Relaxed structures from a DFT study of B on Sb's site in Al4Sb3As (P-43m)

They can include metastable forms and reference structures, such as a clean host or a free molecule. Learned potentials proposed many of the starting structures, and made any amorphous part.

A periodic cell (Al24As6BSb17, charge -2), relaxed in r2SCAN+rVV10 with forces of up to 0.11 eV/Å left:
48
Lattice="-6.0351 -6.0351 6.0351 -6.0351 6.0351 6.0351 -6.0351 0 -12.0703" pbc="T T T"
Al -7.48 -1.411 -10.621
Sb -8.979 0.079 -9.009
Al -7.195 1.782 -7.812
Al -10.572 -1.408 -7.458
As -6.069 0.104 -6.145
Sb -8.987 2.975 -6.108
Sb -9.116 -3.062 -5.97
As -12.036 -5.933 -5.934
As -12.092 -0.097 -5.94
Al -7.504 -1.382 -4.683
Al -10.588 1.431 -4.623
Al -4.591 1.459 -4.639
Al -10.905 -4.246 -4.26
Al -13.228 -1.769 -4.264
B -12.075 -3.01 -3.021
Sb -15.015 -0.093 -3.045
Sb -9.126 -0.094 -3.003
Sb -3.015 0.021 -3.022
Sb -12.073 3.004 -3.024
Sb -6.06 3.022 -3.028
Al -10.913 -1.767 -1.782
Al -4.594 -1.474 -1.478
Al -7.523 1.404 -1.482
Al -10.627 4.627 -1.464
Al -16.635 -1.381 -1.361
Al -13.551 1.428 -1.421
Sb -9.121 -2.975 -0.101
As -12.046 -0.097 -0.103
As -6.037 -0.006 -0.013
Sb -9.062 3.012 -0.013
Al -7.502 -1.486 1.405
Al -13.564 -1.41 1.414
Al -10.648 1.385 1.385
Al -4.559 1.439 1.451
Al -7.473 4.561 1.468
Sb -12.097 3.014 2.945
Sb -6.009 -3.013 3.021
Sb -9.05 -0.019 3.013
Sb -15.16 0.078 2.959
Sb -6.008 3.014 3.08
Al -7.474 -4.578 4.632
Al -10.599 -1.486 4.621
Al -13.547 1.439 4.574
Al -7.453 1.385 4.641
As -12.068 -0.007 6.035
Sb -9.046 3.009 6.036
Sb -8.984 -2.979 6.126
Al -10.583 1.404 7.508

A periodic cell (Al24As6BSb17), relaxed in r2SCAN+rVV10:
48
Lattice="-6.0351 -6.0351 6.0351 -6.0351 6.0351 6.0351 -6.0351 0 -12.0703" pbc="T T T"
Sb -8.972 0.067 -9.009
Al -7.182 1.737 -7.762
Al -10.591 -1.396 -7.475
As -6.07 0.067 -6.134
Sb -8.976 2.952 -6.105
As -12.053 -5.969 -5.954
Sb -9.145 -3.082 -5.98
As -12.087 -0.089 -5.959
Al -7.533 -1.373 -4.691
Al -10.602 1.431 -4.63
Al -4.61 1.446 -4.631
Al -10.938 -4.3 -4.323
Al -13.177 -1.7 -4.282
Sb -15.015 -0.102 -3.056
B -12.084 -3.069 -3.035
Sb -9.151 -0.104 -3.005
Sb -3.028 0.004 -3.025
Sb -12.081 2.984 -3.029
Sb -6.073 3.008 -3.026
Al -10.986 -1.706 -1.774
Al -4.619 -1.462 -1.48
Al -7.541 1.401 -1.485
Al -10.634 4.611 -1.463
Al -16.625 -1.374 -1.361
Al -13.562 1.433 -1.426
Sb -9.159 -3 -0.112
As -12.079 -0.09 -0.1
As -6.048 -0.011 -0.014
Sb -9.06 2.996 -0.007
Al -7.524 -1.472 1.39
Al -13.569 -1.393 1.421
Al -1.456 -1.422 1.445
Al -10.653 1.385 1.382
Al -4.567 1.441 1.455
Al -7.473 4.57 1.465
Sb -12.124 2.996 2.927
Sb -6.021 -3.027 3.012
Sb -9.064 -0.026 3.007
Sb -15.185 0.064 2.955
Sb -6.004 2.997 3.093
Al -7.48 -4.589 4.618
Al -10.604 -1.47 4.627
Al -13.562 1.442 4.568
Al -7.478 1.387 4.635
As -12.08 -0.012 6.032
Sb -9.071 2.998 6.025
Sb -8.975 -3 6.129
Al -10.592 1.404 7.501

A periodic cell (Al24As6BSb17, atomic moments summing to 0.9 μB), relaxed in r2SCAN+rVV10 with forces of up to 0.25 eV/Å left:
48
Lattice="-6.0351 -6.0351 6.0351 -6.0351 6.0351 6.0351 -6.0351 0 -12.0703" pbc="T T T"
Sb -8.938 0.094 -9.024
Al -7.119 1.73 -7.735
Al -10.568 -1.385 -7.478
As -6.034 0.057 -6.113
Sb -8.955 2.968 -6.112
As -12.06 -5.973 -5.969
Sb -9.15 -3.056 -5.975
As -12.062 -0.059 -5.979
Al -7.508 -1.396 -4.675
Al -10.591 1.445 -4.63
Al -4.59 1.449 -4.618
Al -10.956 -4.315 -4.333
Al -13.15 -1.688 -4.318
B -12.068 -3.034 -3.037
Sb -15.005 -0.095 -3.041
Sb -9.141 -0.103 -3.01
Sb -3.014 0.014 -3.02
Sb -12.068 2.999 -3.018
Sb -6.071 3.009 -3.023
Al -10.996 -1.7 -1.722
Al -4.593 -1.467 -1.478
Al -7.528 1.387 -1.454
Al -10.612 4.597 -1.451
Al -16.629 -1.389 -1.372
Al -13.556 1.446 -1.415
Sb -9.143 -2.985 -0.109
As -12.086 -0.064 -0.071
As -6.023 -0.009 -0.008
Sb -9.047 3.003 0.001
Al -7.505 -1.47 1.392
Al -13.57 -1.382 1.445
Al -1.441 -1.434 1.439
Al -10.633 1.396 1.395
Al -4.564 1.445 1.458
Al -7.472 4.568 1.471
Sb -12.09 3.013 2.947
Sb -6.002 -3.015 3.008
Sb -9.052 -0.026 3.01
Sb -15.198 0.086 2.979
Sb -6.011 3.01 3.081
Al -7.474 -4.578 4.617
Al -10.605 -1.461 4.628
Al -13.544 1.444 4.566
Al -7.479 1.4 4.626
As -12.083 -0.005 6.035
Sb -9.056 3.01 6.031
Sb -8.976 -2.984 6.128
Al -10.581 1.396 7.486

A periodic cell (Al24As6BSb17, charge +2), relaxed in r2SCAN+rVV10 with forces of up to 0.11 eV/Å left:
48
Lattice="-6.0351 -6.0351 6.0351 -6.0351 6.0351 6.0351 -6.0351 0 -12.0703" pbc="T T T"
Sb -8.961 0.085 -8.999
Al -7.131 1.745 -7.742
Al -10.59 -1.383 -7.472
As -6.052 0.089 -6.123
Sb -8.982 2.96 -6.123
As -12.063 -5.959 -5.963
Sb -9.138 -3.106 -5.994
As -12.063 -0.074 -5.965
Al -7.503 -1.362 -4.71
Al -10.599 1.439 -4.635
Al -4.603 1.452 -4.615
Al -10.962 -4.319 -4.347
Al -13.088 -1.678 -4.297
B -12.06 -3.064 -3.04
Sb -9.141 -0.097 -3.001
Sb -3.02 0.023 -3.013
Sb -12.07 3.002 -3.032
Sb -6.056 3.018 -3.013
Al -10.969 -1.714 -1.763
Al -4.625 -1.454 -1.491
Al -7.506 1.387 -1.462
Al -13.505 1.416 -1.418
Al -10.653 4.626 -1.44
Al -16.636 -1.349 -1.349
Sb -9.143 -3.022 -0.108
As -12.052 -0.103 -0.109
As -6.037 -0.018 -0.01
Sb -9.039 3.029 -0.005
Al -7.516 -1.468 1.389
Al -13.53 -1.382 1.425
Al -1.44 -1.412 1.432
Al -10.635 1.37 1.363
Al -4.581 1.432 1.456
Al -7.44 4.6 1.472
Sb -15.189 0.06 2.94
Sb -12.106 2.99 2.897
Sb -6.009 -3.017 3.007
Sb -9.044 -0.009 2.996
Sb -6.004 3.007 3.1
Al -7.451 -4.57 4.616
Al -10.596 -1.428 4.618
Al -13.539 1.431 4.562
Al -7.478 1.386 4.642
As -12.073 0.003 6.021
Sb -9.071 3.021 6.018
Sb -8.997 -2.989 6.124
Al -10.609 1.417 7.469
Sb -8.994 -0.108 8.978

A periodic cell (Al24As6BSb17, charge -1, atomic moments summing to 0.5 μB), relaxed in r2SCAN+rVV10 with forces of up to 0.24 eV/Å left:
48
Lattice="-6.0351 -6.0351 6.0351 -6.0351 6.0351 6.0351 -6.0351 0 -12.0703" pbc="T T T"
Sb -8.952 0.08 -9.025
Al -7.154 1.731 -7.757
Al -10.57 -1.41 -7.493
As -6.037 0.063 -6.117
Sb -8.958 2.979 -6.106
As -12.058 -5.976 -5.973
Sb -9.136 -3.055 -5.982
As -12.053 -0.072 -5.978
Al -7.512 -1.395 -4.678
Al -10.576 1.442 -4.628
Al -4.591 1.452 -4.617
Al -10.94 -4.307 -4.326
Al -13.165 -1.706 -4.305
B -12.067 -3.043 -3.033
Sb -14.997 -0.099 -3.041
Sb -9.139 -0.101 -3.015
Sb -3.01 0.009 -3.028
Sb -12.066 3.001 -3.026
Sb -6.052 3.018 -3.009
Al -10.97 -1.712 -1.748
Al -4.594 -1.471 -1.484
Al -7.529 1.394 -1.481
Al -10.613 4.6 -1.462
Al -16.618 -1.399 -1.377
Al -13.56 1.442 -1.427
Sb -9.151 -3 -0.115
As -12.082 -0.072 -0.08
As -6.031 -0.013 -0.017
Sb -9.046 3.002 -0.009
Al -7.516 -1.483 1.385
Al -13.563 -1.408 1.439
Al -1.448 -1.436 1.444
Al -10.636 1.39 1.39
Al -4.552 1.439 1.451
Al -7.463 4.563 1.463
Sb -12.094 3.008 2.943
Sb -6.013 -3.018 2.994
Sb -9.047 -0.024 3.006
Sb -15.176 0.077 2.972
Sb -6.004 3.004 3.072
Al -7.472 -4.584 4.605
Al -10.582 -1.479 4.628
Al -13.546 1.44 4.566
Al -7.463 1.391 4.627
As -12.064 -0.01 6.032
Sb -9.056 3.002 6.027
Sb -8.95 -2.995 6.131
Al -10.573 1.396 7.501

A periodic cell (Al24As6BSb17, charge +1, atomic moments summing to 0.5 μB), relaxed in r2SCAN+rVV10:
48
Lattice="-6.0351 -6.0351 6.0351 -6.0351 6.0351 6.0351 -6.0351 0 -12.0703" pbc="T T T"
Sb -8.971 0.073 -9.001
Al -7.159 1.736 -7.748
Al -10.6 -1.388 -7.463
As -6.064 0.072 -6.13
Sb -8.989 2.937 -6.113
As -12.058 -5.961 -5.956
Sb -9.146 -3.096 -5.979
As -12.095 -0.088 -5.96
Al -7.521 -1.367 -4.699
Al -10.62 1.424 -4.635
Al -4.611 1.443 -4.63
Al -10.954 -4.306 -4.33
Al -13.157 -1.698 -4.291
Sb -15.022 -0.105 -3.07
B -12.082 -3.068 -3.036
Sb -9.155 -0.108 -2.997
Sb -3.026 0.008 -3.022
Sb -12.08 2.988 -3.026
Sb -6.075 3.005 -3.033
Al -11 -1.71 -1.762
Al -4.626 -1.458 -1.484
Al -7.525 1.39 -1.471
Al -10.642 4.615 -1.452
Al -16.636 -1.361 -1.352
Al -13.542 1.422 -1.417
Sb -9.153 -3.002 -0.114
As -12.069 -0.094 -0.099
As -6.046 -0.018 -0.011
Sb -9.052 3.003 -0.005
Al -7.519 -1.47 1.393
Al -13.561 -1.388 1.414
Al -1.442 -1.416 1.437
Al -10.649 1.381 1.378
Al -4.58 1.434 1.451
Al -7.458 4.579 1.469
Sb -15.194 0.064 2.947
Sb -12.124 2.992 2.919
Sb -6.018 -3.025 3.016
Sb -9.063 -0.023 3.005
Sb -6.005 2.996 3.102
Al -7.475 -4.584 4.62
Al -10.61 -1.46 4.619
Al -13.553 1.431 4.571
Al -7.483 1.383 4.638
As -12.079 -0.014 6.027
Sb -9.075 3.007 6.023
Sb -8.991 -2.997 6.126
Al -10.608 1.405 7.486

A periodic cell (Al48As12BSb35, charge -2), relaxed in r2SCAN+rVV10:
96
Lattice="6.0351 12.0703 6.0351 6.0351 6.0351 -12.0703 -6.0351 12.0703 -6.0351" pbc="T T T"
Al 1.17 19.893 -16.327
Sb 3.025 12.078 -15.073
Sb 0.001 15.11 -15.083
Sb 2.947 18.19 -15.123
Al 4.628 13.469 -13.46
Al 1.463 16.703 -13.515
Al 4.551 19.547 -13.51
Al 4.535 25.55 -13.533
As -0.022 18.201 -12.168
Sb 2.95 21.165 -12.16
As 0.006 12.077 -12.062
Sb 3.023 15.083 -12.078
As 6.026 24.143 -12.065
As 6.057 6.133 -11.964
Sb 3.087 9.097 -11.982
As 6.02 11.981 -11.973
Al -1.411 16.722 -10.68
Al 1.457 19.562 -10.677
Al 4.548 22.674 -10.662
Al 1.489 13.493 -10.595
Al 4.595 16.65 -10.619
Al 7.476 25.599 -10.611
Al 4.875 10.301 -10.289
B 6.034 9.053 -9.051
Sb 3.089 11.991 -9.089
Sb -0.014 15.092 -9.059
Sb 6.038 15.068 -9.052
Sb 3.012 18.114 -9.065
Sb 6.039 21.137 -9.05
Sb 3.014 24.144 -9.067
Sb 3.093 6.123 -9.017
Sb 0.021 9.057 -9.047
Sb 8.983 11.986 -9.016
Sb -3.03 12.067 -9.034
Sb 9.06 18.118 -9.037
Al 4.867 7.819 -7.812
Al 7.197 10.301 -7.818
Al 1.478 10.65 -7.47
Al 4.577 13.48 -7.486
Al 7.479 16.649 -7.489
Al 1.442 16.666 -7.488
Al 4.586 19.557 -7.49
Al 1.441 22.697 -7.495
Al 4.591 25.597 -7.491
Al -1.495 13.552 -7.444
Al 10.615 19.561 -7.428
Al 7.521 22.682 -7.44
Sb 3.085 9.024 -6.125
As 6.057 11.978 -6.135
Sb 3.026 3.03 -6.033
As 0.012 6.036 -6.04
Sb -3.022 9.065 -6.027
As -0.011 12.08 -6.032
Sb 3.017 15.085 -6.044
Sb 9.055 15.085 -6.027
As 0 18.123 -6.032
As 6.04 18.112 -6.038
Sb 3.018 21.131 -6.03
Sb -3.088 15.062 -5.948
Al 7.457 13.462 -4.661
Al 1.488 7.517 -4.63
Al 4.578 10.63 -4.64
Al -1.486 10.668 -4.56
Al 1.435 13.535 -4.582
Al -1.481 16.68 -4.599
Al 4.593 16.656 -4.597
Al 10.61 16.702 -4.588
Al 1.44 19.575 -4.571
Al 7.519 19.552 -4.595
Al 4.593 22.699 -4.572
Sb 0.001 3.021 -2.988
Sb 3.019 6.034 -3.028
Sb -0.006 9.046 -3.018
Sb 6.038 9.059 -3.044
Sb 3.027 12.074 -3.029
Sb -0.022 15.096 -3.011
Sb 6.075 15.086 -3.044
Sb 3.025 18.107 -3.016
Sb -0.012 21.132 -2.975
Al 4.591 7.499 -1.466
Al 1.451 10.625 -1.455
Al 4.601 13.535 -1.464
Al 1.438 16.662 -1.451
Al 7.531 16.7 -1.478
Al 1.465 4.603 -1.407
Al 4.593 19.571 -1.447
Al 1.408 22.755 -1.374
Sb 3.019 9.051 0.007
As 0.004 12.072 -0.001
As 6.039 12.08 0.004
Sb 3.026 15.094 0
Al 1.461 7.446 1.449
Al 4.587 10.628 1.458
Al 1.45 13.522 1.451
Al 7.484 13.539 1.461
Al 4.601 16.664 1.46

A periodic cell (Al48As12BSb35, charge -1, atomic moments summing to 0.5 μB), relaxed in r2SCAN+rVV10 with forces of up to 0.11 eV/Å left:
96
Lattice="6.0351 12.0703 6.0351 6.0351 6.0351 -12.0703 -6.0351 12.0703 -6.0351" pbc="T T T"
Al 1.137 19.841 -16.337
Sb 0.001 15.105 -15.083
Sb 2.941 18.188 -15.126
Al 4.625 13.471 -13.471
Al 1.465 16.686 -13.517
Al 4.545 19.546 -13.51
Al 4.533 25.541 -13.526
As -0.008 18.193 -12.16
Sb 2.946 21.166 -12.15
As 0.004 12.071 -12.058
Sb -3.003 15.099 -12.068
Sb 3.023 15.082 -12.074
As 6.029 18.107 -12.07
As 6.028 24.139 -12.064
As 6.045 6.122 -11.975
Sb 3.086 9.104 -11.988
As 6.02 11.994 -11.984
Al -1.41 16.71 -10.674
Al 1.459 19.555 -10.662
Al 4.551 22.674 -10.656
Al 1.485 13.484 -10.596
Al 4.59 16.651 -10.616
Al 7.48 19.555 -10.621
Al 7.475 25.59 -10.61
Al 4.87 10.321 -10.32
B 6.039 9.076 -9.056
Sb 3.086 11.99 -9.084
Sb -0.017 15.088 -9.053
Sb 6.035 15.075 -9.05
Sb 3.006 18.108 -9.053
Sb 3.013 24.14 -9.061
Sb 3.102 6.126 -9.015
Sb 0.021 9.058 -9.046
Sb 8.975 11.987 -9.016
Sb 9.057 18.114 -9.044
Sb 6.036 21.137 -9.049
Al 4.899 7.777 -7.801
Al 7.192 10.319 -7.778
Al 1.475 10.639 -7.469
Al 4.579 13.481 -7.487
Al 1.433 16.658 -7.478
Al 7.477 16.652 -7.486
Al 4.589 19.551 -7.485
Al 1.44 22.691 -7.487
Al 4.593 25.587 -7.487
Al -1.5 13.534 -7.441
Al 10.609 19.557 -7.437
Al 7.517 22.683 -7.448
Sb 3.106 9.027 -6.131
As 6.055 11.991 -6.122
As 0.017 6.043 -6.047
Sb -3.03 9.062 -6.027
As -0.012 12.079 -6.024
Sb 3.018 15.084 -6.04
Sb 9.052 15.085 -6.029
As -0.012 18.114 -6.022
As 6.043 18.112 -6.03
Sb 3.016 21.125 -6.028
Sb -3.106 15.055 -5.944
Al 1.496 7.506 -4.635
Al 4.584 10.626 -4.63
Al -1.487 10.654 -4.564
Al 1.436 13.531 -4.578
Al 7.461 13.464 -4.648
Al -1.49 16.662 -4.59
Al 4.595 16.657 -4.593
Al 10.607 16.686 -4.584
Al 1.433 19.57 -4.569
Al 7.524 19.554 -4.593
Al 4.59 22.693 -4.571
Sb -0.001 3.024 -2.994
Sb -3.005 6.038 -3.008
Sb 3.025 6.036 -3.026
Sb 0 9.047 -3.026
Sb 6.036 9.057 -3.036
Sb 3.027 12.073 -3.026
Sb -0.025 15.092 -3.009
Sb 6.075 15.091 -3.04
Sb 3.017 18.107 -3.017
Sb -0.024 21.128 -2.978
Sb 2.998 24.136 -2.998
Al 4.589 7.492 -1.455
Al 1.445 10.625 -1.453
Al 4.601 13.535 -1.461
Al 7.536 16.694 -1.472
Al 4.59 19.567 -1.452
Al 1.455 4.595 -1.41
Al 1.438 16.658 -1.45
Al 1.402 22.739 -1.382
Sb 3.013 9.053 0.006
As 6.039 12.082 0.003
Sb 3.023 15.094 0.001
Al 4.605 16.663 1.449
Al 1.453 7.447 1.453
Al 4.586 10.626 1.453
Al 7.482 13.534 1.46

A periodic cell (Al24As6BSb17), relaxed in HSE06 with forces of up to 0.11 eV/Å left:
48
Lattice="-6.0351 -6.0351 6.0351 -6.0351 6.0351 6.0351 -6.0351 0 -12.0703" pbc="T T T"
Sb -8.92 0.097 -9.036
Al -7.112 1.705 -7.72
Al -10.55 -1.374 -7.485
As -6.031 0.043 -6.109
Sb -8.94 2.965 -6.11
As -12.046 -5.991 -5.985
Sb -9.159 -3.049 -5.971
As -12.054 -0.051 -5.992
Al -7.518 -1.407 -4.651
Al -10.589 1.449 -4.629
Al -4.595 1.451 -4.614
Al -10.958 -4.347 -4.346
Al -13.17 -1.663 -4.347
B -12.072 -3.014 -3.051
Sb -15.005 -0.088 -3.057
Sb -9.146 -0.103 -2.998
Sb -3.011 0.013 -3.023
Sb -12.07 2.992 -3.018
Sb -6.082 3.001 -3.025
Al -11.027 -1.679 -1.682
Al -4.585 -1.47 -1.474
Al -10.606 4.583 -1.458
Al -16.602 -1.409 -1.398
Al -7.523 1.381 -1.442
Al -13.583 1.453 -1.426
Sb -9.139 -2.968 -0.091
As -12.111 -0.044 -0.055
As -6.014 -0.011 0.003
Sb -9.045 2.995 0.005
Al -7.503 -1.46 1.408
Al -10.637 1.406 1.41
Al -13.586 -1.385 1.454
Al -4.546 1.454 1.457
Al -7.474 4.564 1.469
Sb -5.99 -3.009 3.007
Sb -9.061 -0.027 3.015
Sb -15.197 0.084 2.985
Sb -12.096 3.012 2.962
Sb -6.004 3.008 3.07
Al -7.461 -4.578 4.606
Al -10.611 -1.465 4.631
Al -7.479 1.409 4.613
Al -13.562 1.456 4.568
As -12.089 0 6.031
Sb -9.052 3.002 6.03
Sb -8.969 -2.992 6.108
Al -10.581 1.399 7.486
Al -7.474 4.593 7.467

A periodic cell (Al24As6BSb17, charge -2), relaxed in HSE06:
48
Lattice="-6.0351 -6.0351 6.0351 -6.0351 6.0351 6.0351 -6.0351 0 -12.0703" pbc="T T T"
Al -7.486 -1.416 -10.616
Sb -8.985 0.076 -9.017
Al -7.204 1.786 -7.818
Al -10.572 -1.412 -7.468
As -6.058 0.097 -6.141
Sb -8.991 2.986 -6.104
Sb -9.113 -3.048 -5.974
As -12.045 -5.941 -5.94
As -12.085 -0.093 -5.945
Al -7.499 -1.387 -4.675
Al -10.583 1.436 -4.619
Al -4.589 1.461 -4.632
Al -10.898 -4.246 -4.259
Al -13.237 -1.77 -4.258
B -12.072 -3.01 -3.02
Sb -15.022 -0.084 -3.035
Sb -9.117 -0.086 -3.011
Sb -3.017 0.019 -3.023
Sb -12.071 3.007 -3.023
Sb -6.058 3.021 -3.023
Al -10.903 -1.768 -1.786
Al -4.588 -1.476 -1.481
Al -7.525 1.405 -1.483
Al -10.618 4.619 -1.466
Al -16.638 -1.388 -1.371
Al -13.557 1.436 -1.424
Sb -9.118 -2.986 -0.096
As -12.055 -0.091 -0.099
As -6.036 -0.008 -0.011
Sb -9.059 3.01 -0.011
Al -7.51 -1.486 1.408
Al -13.566 -1.412 1.423
Al -10.645 1.389 1.388
Al -4.558 1.442 1.456
Al -7.48 4.56 1.471
Sb -6.012 -3.014 3.013
Sb -9.052 -0.016 3.012
Sb -15.154 0.076 2.971
Sb -12.088 3.013 2.951
Sb -6.017 3.013 3.075
Al -7.478 -4.576 4.622
Al -10.593 -1.487 4.617
Al -13.546 1.442 4.571
Al -7.458 1.387 4.638
As -12.067 -0.008 6.036
Sb -9.046 3.008 6.036
Sb -8.986 -2.988 6.12
Al -10.579 1.406 7.509

A periodic cell (Al24As6BSb17), relaxed in HSE06 with forces of up to 0.15 eV/Å left:
48
Lattice="-6.0351 -6.0351 6.0351 -6.0351 6.0351 6.0351 -6.0351 0 -12.0703" pbc="T T T"
Sb -8.957 0.066 -9.029
Al -7.163 1.68 -7.7
Al -10.595 -1.408 -7.507
As -6.051 0.025 -6.089
Sb -8.948 2.983 -6.096
As -12.071 -6.012 -6.001
Sb -9.172 -3.05 -5.995
As -12.045 -0.04 -5.999
Al -7.555 -1.413 -4.665
Al -4.617 1.432 -4.607
Al -10.583 1.462 -4.633
Al -10.953 -4.359 -4.384
Al -13.133 -1.626 -4.313
Sb -6.085 -3.028 -3.085
B -12.085 -3.104 -3.038
Sb -15.002 -0.085 -3.037
Sb -9.166 -0.086 -3.021
Sb -3.027 -0.003 -3.026
Sb -12.081 3.001 -3.029
Sb -6.055 3.014 -3.002
Al -11.034 -1.635 -1.732
Al -4.615 -1.471 -1.474
Al -7.547 1.4 -1.485
Al -10.626 4.587 -1.459
Al -16.608 -1.416 -1.392
Al -13.58 1.462 -1.425
Sb -9.193 -3.022 -0.117
As -12.12 -0.041 -0.057
As -6.05 -0.012 -0.014
Sb -9.051 2.998 -0.007
Al -7.544 -1.473 1.384
Al -1.464 -1.447 1.44
Al -10.642 1.41 1.404
Al -13.572 -1.408 1.455
Al -4.561 1.438 1.46
Al -7.474 4.562 1.46
Sb -6.035 -3.021 2.989
Sb -9.065 -0.019 3.007
Sb -15.196 0.061 2.976
Sb -6.008 3 3.067
Al -7.474 -4.602 4.594
Al -10.587 -1.468 4.632
Al -13.568 1.441 4.559
Al -7.487 1.406 4.614
As -12.078 -0.01 6.034
Sb -9.078 2.997 6.025
Sb -8.94 -3.019 6.134
Al -10.586 1.402 7.503

A periodic cell (Al24As6BSb17, charge -1, net moment 1 μB), relaxed in HSE06 with forces of up to 0.16 eV/Å left:
48
Lattice="-6.0351 -6.0351 6.0351 -6.0351 6.0351 6.0351 -6.0351 0 -12.0703" pbc="T T T"
Sb -8.942 0.094 -9.023
Al -7.141 1.691 -7.709
Al -10.558 -1.409 -7.495
As -6.034 0.047 -6.084
Sb -8.952 2.975 -6.108
As -12.065 -5.99 -5.994
Sb -9.151 -3.055 -5.968
As -12.045 -0.046 -5.998
Al -7.534 -1.414 -4.649
Al -10.57 1.449 -4.62
Al -4.587 1.46 -4.6
Al -10.955 -4.349 -4.356
Al -13.17 -1.667 -4.35
Sb -6.071 -3.025 -3.07
Sb -14.997 -0.093 -3.051
B -12.068 -3.021 -3.043
Sb -9.156 -0.102 -3
Sb -3.015 0.007 -3.018
Sb -12.073 3 -3.021
Sb -6.064 3.02 -3.005
Al -10.986 -1.679 -1.686
Al -4.597 -1.473 -1.475
Al -7.536 1.394 -1.472
Al -10.616 4.596 -1.46
Al -16.604 -1.415 -1.394
Al -13.579 1.45 -1.426
Sb -9.162 -2.984 -0.104
As -12.104 -0.048 -0.047
As -6.034 -0.008 -0.007
Sb -9.054 3.005 -0.004
Al -7.521 -1.484 1.396
Al -1.451 -1.438 1.449
Al -10.637 1.406 1.412
Al -13.583 -1.414 1.455
Al -4.543 1.449 1.452
Al -7.472 4.562 1.467
Sb -6.009 -3.009 3
Sb -9.056 -0.027 3.014
Sb -15.188 0.087 2.979
Sb -6.001 3.012 3.064
Al -7.479 -4.572 4.601
Al -10.589 -1.486 4.631
Al -13.565 1.448 4.577
Al -7.471 1.408 4.614
As -12.072 -0.007 6.034
Sb -9.053 3.007 6.031
Sb -8.948 -2.983 6.133
Al -10.578 1.402 7.499

A periodic cell (Al24As6BSb17, charge +2), relaxed in HSE06 with forces of up to 0.19 eV/Å left:
48
Lattice="-6.0351 -6.0351 6.0351 -6.0351 6.0351 6.0351 -6.0351 0 -12.0703" pbc="T T T"
As -6.044 0.021 -12.021
Sb -8.905 0.115 -9.063
Al -7.098 1.679 -7.673
Al -10.52 -1.397 -7.542
As -11.981 -0.015 -6.052
As -6.039 0.024 -6.088
Sb -8.897 2.991 -6.112
Sb -9.168 -3.107 -6.028
Al -7.526 -1.441 -4.683
Al -10.527 1.462 -4.652
Al -4.61 1.452 -4.597
Al -10.964 -4.4 -4.407
Al -12.907 -1.571 -4.354
Sb -12.051 2.976 -3.062
B -12.03 -3.068 -3.028
Sb -9.154 -0.111 -3.024
Sb -3.044 0.039 -2.981
Sb -6.087 3.011 -3.008
Al -10.969 -1.642 -1.653
Al -4.619 -1.467 -1.466
Al -10.628 4.579 -1.452
Al -16.63 -1.426 -1.378
Al -13.473 1.419 -1.437
Al -7.525 1.376 -1.447
Sb -9.176 -3.007 -0.089
As -12.071 -0.057 -0.033
As -6.042 -0.028 0.007
Sb -9.045 3.003 0.002
Al -7.534 -1.486 1.391
Al -10.616 1.421 1.413
Al -13.578 -1.361 1.461
Al -4.599 1.44 1.474
Al -7.486 4.596 1.481
Sb -12.099 3.01 2.945
Sb -6.001 -3.01 3.007
Sb -9.04 -0.018 3.002
Sb -15.221 0.08 2.992
Sb -6.026 3.014 3.078
Al -13.587 1.479 4.539
Al -7.435 -4.558 4.628
Al -10.657 -1.373 4.593
Al -7.499 1.416 4.61
As -12.148 0.02 6.014
Sb -9.075 2.999 6.019
Sb -9.082 -2.939 6.103
Al -10.631 1.404 7.427
Al -7.498 4.57 7.475
Sb -9.007 -0.142 8.953

A periodic cell (Al24As6BSb17, charge +2), relaxed in HSE06 with forces of up to 0.14 eV/Å left:
48
Lattice="-6.0351 -6.0351 6.0351 -6.0351 6.0351 6.0351 -6.0351 0 -12.0703" pbc="T T T"
Sb -8.927 0.101 -9.042
Al -7.139 1.695 -7.729
Al -10.519 -1.373 -7.513
As -6.043 0.061 -6.112
Sb -8.929 2.976 -6.133
As -12.056 -5.999 -5.972
Sb -9.16 -3.127 -6.009
As -12.01 -0.039 -6.024
Al -7.497 -1.398 -4.684
Al -10.541 1.456 -4.646
Al -4.607 1.469 -4.61
Al -10.946 -4.378 -4.364
Al -12.969 -1.61 -4.338
Sb -12.06 2.971 -3.054
B -12.05 -3.048 -3.039
Sb -9.15 -0.105 -3.016
Sb -3.04 0.05 -2.976
Sb -6.089 3.005 -3.009
Al -10.941 -1.679 -1.693
Al -4.618 -1.458 -1.464
Al -10.645 4.601 -1.456
Al -16.628 -1.402 -1.387
Al -13.492 1.403 -1.443
Al -7.512 1.37 -1.446
Sb -9.149 -2.998 -0.083
As -12.067 -0.09 -0.074
As -6.035 -0.023 0.016
Sb -9.059 3.005 0.003
Al -7.522 -1.48 1.404
Al -13.573 -1.366 1.446
Al -1.456 -1.443 1.437
Al -10.642 1.39 1.392
Al -4.589 1.438 1.482
Al -7.479 4.61 1.479
Sb -12.102 2.996 2.933
Sb -5.979 -3.018 3.022
Sb -9.053 -0.022 3.003
Sb -15.196 0.071 2.976
Sb -6.031 3.012 3.076
Al -7.418 -4.545 4.644
Al -10.654 -1.388 4.609
Al -7.491 1.405 4.616
Al -13.584 1.475 4.556
As -12.13 0.026 6.019
Sb -9.066 2.996 6.018
Sb -9.067 -2.948 6.114
Al -10.622 1.41 7.438
Sb -9.014 -0.152 8.925
